DFT results

Compound & Symmetry & Functional & Remark & Top optical phonon [cm⁻¹] \\
\hline
orthorhombic IrCa$_{2}$Sr & Cmcm & PET-MAD-S 1.6 (machine-learned potential) & without LO-TO splitting & 216 \\
orthorhombic Co$_{2}$Sc$_{7}$S$_{2}$ & Imm2 & PET-OMat-S (machine-learned potential) & without LO-TO splitting & 284 \\